{"formula": "Ba1 Cu1 F4", "sg": "Cmc2_1, No. 36", "case": "at T = 300 K", "xc": "r2SCAN meta-GGA", "frequency at which the normalised accumulated lattice thermal conductivity reaches 50% [1/cm]": 43, "frequency at which the normalised accumulated lattice thermal conductivity reaches 90% [1/cm]": 243}
{"formula": "Ga1 In1 Se4 Zn1", "sg": "I-4, No. 82", "case": "at T = 300 K", "xc": "r2SCAN+rVV10", "frequency at which the normalised accumulated lattice thermal conductivity reaches 50% [1/cm]": 37, "frequency at which the normalised accumulated lattice thermal conductivity reaches 90% [1/cm]": 75}